Calculated properties

[rev-vdW-DF2] O-precovered Ru(10-15) (8.9 O per nm²) with adsorbed CH2OH, cell cross-section 1.35 nm^2 (remark: the search may have missed a lower arrangement of the layer): Bader charge on the adsorbate (net) = 0.06 e, change in surface work function after adsorption = -0.25 eV, highest harmonic wavenumber of the adsorbate = 3371 cm-1
[rev-vdW-DF2] CHCCCHCHO adsorbate on Ir(100): Bader charge on the adsorbate (net) = -0.82 e, adsorption-induced work function change at a coverage of one adsorbate per 1.19 nm² = -0.65 eV, highest harmonic wavenumber of the adsorbate = 3133 cm-1